First-principles data

We ran DFT (r2SCAN) on SnAu2BaSe4 (I222, no. 23) and found that its r2SCAN high-frequency relative permittivity is 7.45. When CdTl3F5 (P4/nmm, no. 129) is calculated with DFT (r2SCAN), the r2SCAN high-frequency relative permittivity is 3.85. When ScLiBr4 (P2, no. 3) is calculated with DFT (r2SCAN), the r2SCAN high-frequency relative permittivity is 3.78. When pure-silica chabazite (silicon dioxide) (R-3m, no. 166) is calculated with DFT (r2SCAN), the r2SCAN high-frequency relative permittivity is 1.73. In the lab, SiO2 (α-quartz, P3121) shows an electronic permittivity of 2.4. We ran DFT (r2SCAN) on potassium aluminum hydride (C2/c, no. 15) and found that its r2SCAN high-frequency relative permittivity is 2.61. When AgPaB2O6 (R-3, no. 148) is calculated with DFT (r2SCAN), the r2SCAN high-frequency relative permittivity is 3.84. We ran DFT (r2SCAN) on LGSe (I-42d, no. 122) and found that its r2SCAN high-frequency relative permittivity is 5.33. We ran DFT (r2SCAN) on HfRb2OF4 (C2/m, no. 12) and found that its r2SCAN high-frequency relative permittivity is 2.39. When CoCa2H5 (I4mm, no. 107) is calculated with DFT (r2SCAN), the r2SCAN high-frequency relative permittivity is 7.67. When TaCs3S4 (P2_13, no. 198) is calculated with DFT (r2SCAN), the r2SCAN high-frequency relative permittivity is 3.47. We ran DFT (r2SCAN) on potassium hexafluorotantalate (P4_2/mcm, no. 132) and found that its r2SCAN high-frequency relative permittivity is 2.03. When AlNaCs2F6 (Fm-3m, no. 225) is calculated with DFT (r2SCAN), the r2SCAN high-frequency relative permittivity is 2.23. We ran DFT (r2SCAN) on Ba2TaO3N (Immm) and found that its r2SCAN high-frequency relative permittivity is 5.59. We ran DFT (r2SCAN) on Cu2AlBS4 (Pmn21) and found that its r2SCAN high-frequency relative permittivity is 6.68. We ran DFT (r2SCAN) on Na6C4N4 (C2/m, no. 12) and found that its r2SCAN high-frequency relative permittivity is 2.72. When Au2CdF8 (I4/m, no. 87) is calculated with DFT (r2SCAN), the r2SCAN high-frequency relative permittivity is 3.03. When PtBrCl (P-1, no. 2) is calculated with DFT (r2SCAN), the r2SCAN high-frequency relative permittivity is 5.16. When NaPbLaF6 (P3) is calculated with DFT (r2SCAN), the r2SCAN high-frequency relative permittivity is 2.75. When CuLu2Se3Cl (P3m1, no. 156) is calculated with DFT (r2SCAN), the r2SCAN high-frequency relative permittivity is 6.60. We ran DFT (r2SCAN) on PbCa2Cl6 (P-6, no. 174) and found that its r2SCAN high-frequency relative permittivity is 3.93. We ran DFT (r2SCAN) on PbTlPS4 (Pnma, no. 62) and found that its r2SCAN high-frequency relative permittivity is 6.73. When vacancy-ordered double perovskite caesium hafnium iodide is calculated with DFT (r2SCAN), the r2SCAN high-frequency relative permittivity is 4.04. We ran DFT (r2SCAN) on MoLa2O6 (I4_1/acd, no. 142) and found that its r2SCAN high-frequency relative permittivity is 4.21. When Au2IBr (P-421m) is calculated with DFT (r2SCAN), the r2SCAN high-frequency relative permittivity is 6.22.